DFT results

We ran r²SCAN on Sn$_{12}$GdSr$_2$CsO$_{16}$ [No. 143] (remark: the magnetic order is undecided) and found that its net spin moment is 0.2 Bohr magnetons per atom. When Ti$_3$Sc$_3$C$_4$ [No. 164] is calculated with r²SCAN, the volume is 14 Å³/atom.